Computed values

1. BN (F-43m), interstitial N, charge 0, spin 1/2, about D2 symmetry, nucleus: B with 4 N at 1.53 to 1.57 Å, 3.58 Å from the atom with the most spin, mean of 4 alike: HSE06 nuclear quadrupole coupling constant of ¹¹B 0.20 MHz, electric field gradient asymmetry parameter 0.63, N↑ − N↓ in the atom's Voronoi cell 0.007 electrons, s-projected spin magnetization within the atom's PAW sphere 0.001 electrons, atomic p spin population ρp (PAW sphere) 0.005 electrons
2. 4H-silicon carbide, B_Si, 4H polytype, charge 0, spin 1/2, on the hexagonal site of Si, about Cs symmetry, nucleus: B with 3 C at 1.65 to 1.66 Å, part of the defect, 2.41 Å from the atom with the most spin: r²SCAN on HSE06 geometries nuclear quadrupole coupling constant of ¹¹B 3.70 MHz, N↑ − N↓ in the atom's Voronoi cell 0.017 electrons